Calculated properties

Calculations on EtCOOH adsorbed on Ru(0001), with a full layer of H in fcc hollows (coverage 0.99 per nm², intact) with r2SCAN+rVV10 yield a shortest non-bonded adsorbate O to surface Ru distance of 3.40 Å.